{"compound": "a shorted capacitor of wurtzite Al0.67Sc0.33N (0001) between Pt(111) electrodes", "system": "8 cation planes thick, ordered alloy with zigzag chains of the rarer cation, fcc Pt strained to fit the film, abrupt single-domain model, with 1/3 N removed for each outermost cation at its top interface", "method": "PBEsol with a finer k-mesh on r2SCAN+rVV10 geometries", "remark": "not checked against measurements", "energy difference between the two polarisation directions (upward minus downward) [J/m²]": 0.50}